Computed values

At the LDA level, Al3AgNi2 (P4/mmm) shows an average DOS within approximately ±0.2 eV of the Fermi level of 0.307 states/eV per atom.
At the LDA level, ScSeF (C2/m) (remark: doubtful: it includes the strain energy of another functional's geometry) shows a heat of formation of -2.72 eV/atom.
At the r²SCAN level, ScBiO3 (Cc) shows a lowest Γ-point phonon frequency excluding acoustic modes (imaginary reported as negative) of 49.24 1/cm, an average high-frequency dielectric constant of 5.265 and a directionally averaged long-wavelength refractive index of 2.295.
At the MACE-MPA-0+D3(BJ) (machine-learned potential) level, BaSr3O8 (Immm) shows a volume of 15.2 Å^3/atom.
At the rSCAN level, CaAsH (P21/m) shows an effective mass of electrons of 0.40 m0.
According to r²SCAN, SnGe7Si4 (P1) (remark: doubtful) has an effective mass of electrons of 0.27 m0.
According to LDA, Si3Ge2Sn (Imm2) has a lowest Γ-point phonon frequency excluding acoustic modes (imaginary reported as negative) of 74.97 1/cm.
At the PET-OMAD-S (machine-learned potential) level, Rb2NaInF6 (Fm-3m) shows a volume of 16.5 Å^3/atom.